Computed values

When AuSn [Pnma, no. 62] is calculated with HISS, the calculated band gap is 0.00 eV. Measurements on AuSn (B8_1, P63/mmc) find a band gap of 0 eV (a metal, no gap).